Simulation summary

crystal	case	functional	remark	molecular adsorption energy (negative if bound) [eV]
Ru(0001) (clean surface)	bis(ethylcyclopentadienyl)ruthenium adsorbed on a full inhibitor layer of 1-hexyne (bound by BuCCH → C6H9* + ½ H2; 6.3 per nm²), less one molecule per cell,, 1.57 nm² cell	r2SCAN+rVV10	not checked against measurements	-0.64
β-Si3N4(0001) with 6.0 OH/nm² and 6.0 NH/nm²	(1-ethyl-1,4-cyclohexadiene)(ethylbenzene)ruthenium adsorbed, 1.50 nm² cell	rev-vdW-DF2//r2SCAN+rVV10	not checked against measurements; the slab has a lower form	-0.76
a-SiO2 (4.1 OH/nm²)	tris(dimethylamino)(methyl)silane adsorbed, 1.45 nm² cell	optB88-vdW//r2SCAN+rVV10	not checked against measurements; one patch of a glass that a learned potential made; the slab has a lower form	-1.46
bare W(110)	SiH2I2 adsorbed, 1.13 nm² cell	r2SCAN+rVV10	a lower, reacted state exists	-3.79
a-Al2O3 (7.2 OH/nm²)	hexafluoroacetylacetone (enol) adsorbed, 1.11 nm² cell	ωB97M-V//r2SCAN+rVV10	not checked against measurements; one patch of a glass that a learned potential made; the slab has a lower form	-1.29
Cu(111) (clean surface)	H2 adsorbed on a full inhibitor layer of pyrrole (bound by pyrrole → C4H4N* + ½ H2; 4.0 per nm²), 1.48 nm² cell	rev-vdW-DF2//r2SCAN+rVV10	r2SCAN+rVV10 missed its lab check on layers' densities and losses	-0.07
clean TiN(100)	H2O adsorbed on a full inhibitor layer of aniline (bound by aniline → C6H6N* + ½ H2; 4.5 per nm²), 1.78 nm² cell	RPBE//r2SCAN+rVV10	r2SCAN+rVV10 missed its lab check on layers' densities and losses	-0.29
bare Mo(110)	MoOCl4 adsorbed on a full inhibitor layer of trimethoxy(propyl)silane (bound by Si(nPr)(OMe)3 → SiC5H13O2* + CH2O* + ½ H2; 2.0 per nm²), 1.54 nm² cell	rev-vdW-DF2//r2SCAN+rVV10	not checked against measurements	-3.48
amorphous HfO2 with 6.7 OH per nm²	MoO2Cl2 adsorbed, 1.19 nm² cell	ωB97M-V//r2SCAN+rVV10	not checked against measurements; one patch of a glass that a learned potential made	-1.86